At the r2SCAN on r2SCAN+rVV10 geometries level, a surface Ti atom (bonded to 5 N, and to S of the adsorbate; 0.1 Å below the adsorbate-free surface's top heavy atom) beside intact adsorbed SO2 on bare TiN(100) (coverage 0.86 per nm²) shows an initial-state Bader charge of Ti (no core hole) of 1.83 e and a final-state partial charge on Ti from Bader analysis, including the charge of the core hole of 1.45 e. At the r2SCAN on r2SCAN+rVV10 geometries level, a surface Ti atom (bonded to 5 O, and to F of the adsorbate; 0.8 Å below the adsorbate-free surface's top heavy atom) beside reacted SiF4 (split into F3Si (on O and Ti) and F (on Ti)) on clean anatase TiO$_{2}$(101) (surface coverage 0.86 nm⁻²) (remark: other products may be lower) shows an initial-state Bader charge of Ti (no core hole) of 2.29 e and a final-state partial charge on Ti from Bader analysis, including the charge of the core hole of 2.09 e. According to DFT-r2SCAN, vacancy-mediated migration of titanium in cubic RhAl (space group No. 221) (occupying the Rh lattice site, associated with a missing Rh atom) has a Bader atomic charge of titanium in the transition-state configuration of 0.83 e, a Ti magnetic moment at the saddle point of 1.24 μB, a relaxation volume at the saddle point of 7.5 Å3, a closest Ti-Al contact in the saddle-point configuration of 2.53 Å and a closest Ti-Rh contact in the saddle-point configuration of 2.91 Å. According to DFT-r2SCAN, Ti migration by the vacancy mechanism in Pd2Si (space group P-62m) (on Pd's site, paired with a vacancy of Pd) has a Bader charge on Ti in the most stable configuration of 1.47 e, a magnetic moment of Ti in the lowest-energy state of 0.6 μB, a relaxation volume in the lowest-energy state of -3.9 Å3, a shortest Ti–Si interatomic distance in the most stable configuration of 2.74 Å and a shortest Ti–Pd interatomic distance in the most stable configuration of 2.77 Å. At the r2SCAN on r2SCAN+rVV10 geometries level, a surface Ti atom (bonded to H and 8 Si, and to C of the adsorbate; level with the adsorbate-free surface's top heavy atom; one of 2 alike) beside intact adsorbed Ti(OiPr)4 on clean C54 TiSi$_{2}$(001) surface (surface coverage 0.64 nm⁻²) (remark: the thin slab distorts; the surface is metastable, as it has a lower form) shows an initial-state Bader charge of Ti (no core hole) of 1.24 e and a final-state partial charge on Ti from Bader analysis, including the charge of the core hole of 0.84 e. According to r2SCAN on r2SCAN+rVV10 geometries, a surface Ti atom (bonded to H and 9 Ti, and to N and C of the adsorbate; 0.1 Å above the adsorbate-free surface's top heavy atom) beside reacted SiMe2(NMe2)2 (split into C4H10NSi (on Ti), 2 × H (on Ti) and C2H6N (on Ti)) on Ti(0001) (clean surface) (surface coverage 0.84 nm⁻²) (remark: other products may be lower) has an initial-state Bader charge of Ti (no core hole) of 0.41 e and a final-state partial charge on Ti from Bader analysis, including the charge of the core hole of -0.34 e. At the DFT-r2SCAN level, an interstitial metal atom, Ti, in a-SiN:H with hydrogen concentration of 20 at.% (defect charge 0, energetically preferred site of each cell, arithmetic mean over cells) (remark: the glass is a bond-switching model) shows a Ti Bader charge of 1.62 e and a total spin moment of the cell of 1.5 μB. According to r2SCAN on r2SCAN+rVV10 geometries, a Ti atom (bonded to 4 N, and to 2 O of the surface) of intact adsorbed Ti(NMe2)4 on bare ($\bar{1}$11) surface of monoclinic ZrO$_{2}$ (surface coverage 0.75 nm⁻²) has an initial-state Bader charge of Ti (no core hole) of 2.14 e, a final-state partial charge on Ti from Bader analysis, including the charge of the core hole of 1.88 e and a gain in QTAIM electron population of the adsorbate due to the core hole (exaggerates the charge transfer) of 0.34. According to DFT-r2SCAN, vacancy-mediated migration of titanium in orthorhombic IrSi (space group No. 62) (Ir sublattice, paired with V_Ir, lattice parameters b < a < c) has a Bader charge on Ti in the most stable configuration of 1.49 e, a magnetic moment of Ti in the lowest-energy state of 0 μB, a relaxation volume in the lowest-energy state of -2.3 Å3, a shortest Ti–Si interatomic distance in the most stable configuration of 2.51 Å and a shortest Ti–Ir interatomic distance in the most stable configuration of 2.68 Å. At the DFT-r2SCAN level, an extra Ti atom in amorphous HfAl2O5 (charge +4, mean over cells' lowest sites) (remark: a learned potential made the glass) shows a Ti Bader charge of 2.29 e and a total spin moment of the cell of 0.0 μB.